DFT results

According to ωB97M-V//r2SCAN+rVV10, AlCl3 on GaN(10-10) with each top-layer Ga capped by one F and each top-layer N by one H (molecularly adsorbed at 1.01 per nm²) (remark: not checked against measurements; at best metastable, as a reacted form is lower in r2SCAN+rVV10) has an E_ads (vs. ½ Al2Cl6) of -1.01 eV.